DFT results

compound; symmetry; theory; result
Ca2NiZn2P3; P63/mmc; r²SCAN; "magnetisation μ0M 0.025 T; spin polarisation P(EF) -55 %"
LaYCo17; R3m; r²SCAN; "magnetisation μ0M 1.37 T; spin polarisation P(EF) -67 %"
Rb3Ce2ZrS6; C2/m; r2SCAN+rVV10; "magnetisation μ0M 0.10 T; spin polarisation P(EF) 72 %"
RbFeIrO6; C2; r2SCAN+U; magnetisation μ0M 0.16 T